Calculated properties

* tetragonal Mn₂Fe₃Ni₃ intermetallic [P4mm]: PBEsol (remark: doubtful) density of states within about 0.4 eV of the Fermi level 1.066 states/eV per atom, spin polarisation near the Fermi level 32.19 %
* hexagonal HfTiSn intermetallic [P6̄2m]: MS-B86bl density of states within about 0.4 eV of the Fermi level 0.676 states/eV per atom
* InVSe2 [P-6m2]: r2SCAN+SOC density of states within about 0.4 eV of the Fermi level 0.557 states/eV per atom
* trigonal barium vanadium oxide Ba₅V₅O₁₄ [P3̄m1], Lu_Ba center (9-fold site), substitution level 1/5: AM05 density of states within about 0.4 eV of the Fermi level 0.396 states/eV per atom, spin polarisation near the Fermi level 31.92 %, net spin moment of the cell 5.393 μB, largest spin moment on one atom 1.914 μB
* hexagonal niobium sulfide Nb₃S₄ [P6₃/m], Ta_Nb center, substitution level 1/12: r2SCAN+SOC density of states within about 0.4 eV of the Fermi level 0.414 states/eV per atom
* RuIrNi2Al4 [R-3m], neutral Ir vacancy, 32-atom cell: PBEsol density of states within about 0.4 eV of the Fermi level 0.411 states/eV per atom
* rhombohedral BaRh₂Zn intermetallic [R3̄m], Ag_Rh center, 12.5% Ag-doped: HSE06 density of states within about 0.4 eV of the Fermi level 0.337 states/eV per atom
* rhombohedral Ni₅Sn intermetallic [R32], Sn_Ni⁰ center (next to 10 Ni and 2 Sn), 24-atom simulation cell: HSE12 (remark: doubtful: the cells may be in different spin or electronic states, so their differences needn't come from the stated change) density of states within about 0.4 eV of the Fermi level 0.225 states/eV per atom, spin polarisation near the Fermi level -2.71 %, net spin moment of the cell 12.16 μB, largest spin moment on one atom 0.912 μB
* monoclinic In₇As₅Sb₂ [C2/m]: r²SCAN density of states within about 0.4 eV of the Fermi level 0.497 states/eV per atom
* tetragonal Ir₂LaB₂N [I4/mmm]: PBEsol density of states within about 0.4 eV of the Fermi level 0.201 states/eV per atom
* tetragonal palladium mercury selenide Pd₅HgSe [P4/mmm], Pdᵢ⁰ center, 28-atom simulation cell: r2SCAN+SOC density of states within about 0.4 eV of the Fermi level 0.470 states/eV per atom
* D022 Al₃Ta: LDA density of states within about 0.4 eV of the Fermi level 0.183 states/eV per atom
* hexagonal LaRh₆Sn₄ intermetallic [P6̄m2], In_Sn center (6-fold site), 12.5% In-doped: optB88-vdW density of states within about 0.4 eV of the Fermi level 0.527 states/eV per atom
* tetragonal Mg₁₀NiRh₇Bi₂ intermetallic [I4/mmm], two widely spaced dopants: LDA density of states within about 0.4 eV of the Fermi level 0.541 states/eV per atom
* Y4ZnGa3 [Pmm2]: BEEF-vdW density of states within about 0.4 eV of the Fermi level 0.993 states/eV per atom
* cubic sodium platinum oxide NaPt₃O₄ [Pm3̄n], C_O center, substitution level 1/16: vdW-DF-cx density of states within about 0.4 eV of the Fermi level 0.250 states/eV per atom
* tetragonal CaHfIr intermetallic [P4/nmm], Nb_Hf center, substitution level 1/8: r2SCAN-L density of states within about 0.4 eV of the Fermi level 0.882 states/eV per atom
* hexagonal magnesium titanium indium carbide MgTi₄InC₂ [P6̄m2]: LAK density of states within about 0.4 eV of the Fermi level 0.514 states/eV per atom
* tetragonal yttrium rhodium cobalt carbide Y₂RhCoC [P4/mmm]: MS1 density of states within about 0.4 eV of the Fermi level 0.620 states/eV per atom
* CaRuFeSi2 [I-4m2], Os substituting for Fe, 1 in 5: r²SCAN density of states within about 0.4 eV of the Fermi level 0.623 states/eV per atom
* Sc4AuSeS2 [P2/m], neutral Au vacancy, 32-atom cell: r²SCAN density of states within about 0.4 eV of the Fermi level 0.567 states/eV per atom
* cubic rhodium copper germanide Rh₂CuGe [Fm3̄m], Ru_Rh center, substitution level 1/16: r2SCAN+rVV10 (remark: doubtful) density of states within about 0.4 eV of the Fermi level 0.461 states/eV per atom
* hexagonal TiFe₆Sn₆ intermetallic [P6/mmm], Sb_Sn center (site 1 of 3), substitution level 1/18: r2SCAN+rVV10 (remark: not the ground state) density of states within about 0.4 eV of the Fermi level 0.443 states/eV per atom, spin polarisation near the Fermi level -25.85 %, net spin moment of the cell 46.29 μB, largest spin moment on one atom 2.673 μB
* hexagonal NbTiCN [P6̄m2], V_Nb⁰ center (next to 4 C and 1 N), 36-atom simulation cell: vdW-DF-C09 density of states within about 0.4 eV of the Fermi level 0.390 states/eV per atom